{"formula": "Bi2Mo3Te3", "sg": "P2_1/m", "xc": "r2SCAN, intrinsic part, bands filled at 300 K", "spin Hall conductivity in r2SCAN [ħ/e S/cm]": 184, "spin Hall conductivity in r2SCAN with the spin along its own flow [ħ/e S/cm]": 121}
{"formula": "Pt3AuInBi2Te", "sg": "P3m1", "xc": "r2SCAN, intrinsic part, bands filled at 300 K", "spin Hall conductivity in r2SCAN [ħ/e S/cm]": 240, "spin Hall conductivity in r2SCAN with the spin along its own flow [ħ/e S/cm]": 459}
{"formula": "Bi4Sn3Te4", "sg": "R-3m", "xc": "r2SCAN, intrinsic part, bands filled at 300 K", "spin Hall conductivity in r2SCAN [ħ/e S/cm]": 319, "spin Hall conductivity in r2SCAN with the spin along its own flow [ħ/e S/cm]": 169}
{"formula": "ThPbSb", "sg": "P4/nmm", "xc": "r2SCAN, intrinsic part, bands filled at 300 K", "spin Hall conductivity in r2SCAN [ħ/e S/cm]": -47, "spin Hall conductivity in r2SCAN with the spin along its own flow [ħ/e S/cm]": 195}
{"formula": "MoOs3Al2", "sg": "P-3m1", "xc": "r2SCAN, intrinsic part, bands filled at 300 K", "spin Hall conductivity in r2SCAN [ħ/e S/cm]": 1, "spin Hall conductivity in r2SCAN with the spin along its own flow [ħ/e S/cm]": 45}
{"formula": "CaBi2", "sg": "Cmmm", "xc": "r2SCAN, intrinsic part, bands filled at 300 K", "spin Hall conductivity in r2SCAN [ħ/e S/cm]": 394, "spin Hall conductivity in r2SCAN with the spin along its own flow [ħ/e S/cm]": 244}
{"formula": "HgNbO2", "sg": "P-6m2", "xc": "r2SCAN, intrinsic part, bands filled at 300 K", "remark": "without its moments", "spin Hall conductivity in r2SCAN [ħ/e S/cm]": 123, "spin Hall conductivity in r2SCAN with the spin along its own flow [ħ/e S/cm]": 169}
{"formula": "TiTa13C7", "sg": "P3", "xc": "r2SCAN, intrinsic part, bands filled at 300 K", "spin Hall conductivity in r2SCAN [ħ/e S/cm]": -1325, "spin Hall conductivity in r2SCAN with the spin along its own flow [ħ/e S/cm]": 139}
{"formula": "PdPt2", "sg": "P63/mmc", "xc": "r2SCAN, intrinsic part, bands filled at 300 K", "spin Hall conductivity in r2SCAN [ħ/e S/cm]": 2024, "spin Hall conductivity in r2SCAN with the spin along its own flow [ħ/e S/cm]": 74}
{"formula": "Ta3Al2", "sg": "Cmmm", "xc": "r2SCAN, intrinsic part, bands filled at 300 K", "spin Hall conductivity in r2SCAN [ħ/e S/cm]": -730, "spin Hall conductivity in r2SCAN with the spin along its own flow [ħ/e S/cm]": 244}
{"formula": "Ta2Se", "sg": "P4/nmm", "xc": "r2SCAN, intrinsic part, bands filled at 300 K", "spin Hall conductivity in r2SCAN [ħ/e S/cm]": -381, "spin Hall conductivity in r2SCAN with the spin along its own flow [ħ/e S/cm]": 416}
{"formula": "Pd4Au6Po4Te7", "sg": "C2/m", "xc": "r2SCAN, intrinsic part, bands filled at 300 K", "spin Hall conductivity in r2SCAN [ħ/e S/cm]": 734, "spin Hall conductivity in r2SCAN with the spin along its own flow [ħ/e S/cm]": 394}
{"formula": "HfTa2N2", "sg": "R-3m", "xc": "r2SCAN, intrinsic part, bands filled at 300 K", "spin Hall conductivity in r2SCAN [ħ/e S/cm]": -824, "spin Hall conductivity in r2SCAN with the spin along its own flow [ħ/e S/cm]": 180}
{"formula": "In4Bi3", "sg": "I-43d", "xc": "r2SCAN, intrinsic part, bands filled at 300 K", "spin Hall conductivity in r2SCAN [ħ/e S/cm]": 1219, "spin Hall conductivity in r2SCAN with the spin along its own flow [ħ/e S/cm]": 0}